Simulation summary

- tetragonal Pr5Ir4Sn10 (P4/mbm, tetragonal), 119Sn Mössbauer spectroscopy: DFT (r2SCAN) mean isomer shift against CaSnO3 or SnO2 1.86 mm/s
- tetragonal VMnAl (I4mm, tetragonal): DFT (r2SCAN) states at the Fermi level 0.31 per eV per atom
- monoclinic Mg16AgZn12 (Cm, monoclinic): DFT (r2SCAN) nearest neighbours (Zn–Zn) 2.55 Å, nearest neighbours (Mg–Zn) 2.75 Å, nearest neighbours (Ag–Zn) 2.80 Å, nearest neighbours (Mg–Ag) 2.81 Å, nearest neighbours (Mg–Mg) 2.93 Å
- Sr2HfCl8 (C2/m): r2SCAN+rVV10 electron effective mass 4.50 electron masses
- BaAu2SiSe4 (I222): r2SCAN+rVV10 hole mass (along b) 0.25 m_e, hole mass (along c) 0.41 m_e, hole mass (along a) 1.6 m_e
- tetragonal PrNiSb2 (P4/nmm, tetragonal): DFT (r2SCAN) electrons per atom (filled shells, Pr 5d) 2.3, band centre from the Fermi level (filled shells, Pr 5d) -2.56 eV, electrons per atom (filled shells, Ni 3d) 9.0, band centre from the Fermi level (filled shells, Ni 3d) -1.73 eV, electrons per atom (filled shells, Sb 5s) 1.6, band centre from the Fermi level (filled shells, Sb 5s) -9.63 eV
- Ta3SeBr7 (P3m1): r2SCAN+rVV10 hole mass (in the ab plane) 6.5 m_e, hole mass (along c) 6.6 m_e
- orthorhombic Ba5As2O2 (Ima2, orthorhombic): r2SCAN+rVV10 bulk over shear modulus 2.50, longitudinal sound speed 3.61 km/s, transverse sound speed 1.85 km/s, mean sound speed 2.07 km/s, Debye temperature 194 K, minimum lattice thermal conductivity 0.41 W/(m K)